Calculated properties

DFT (r2SCAN) predicts that bromine hopping between interstitial positions in Ti2N (P42/mnm) (highest saddle point on the [001] migration path, Br adjacent to 6 Ti and 6 N) has a shortest Br-Ti interatomic distance of 2.30 Å, a shortest Br-N interatomic distance of 2.65 Å, a distance between the Br atom and the closest Ti site of the perfect lattice of 1.78 Å and a bromine hopping distance of 1.51 Å.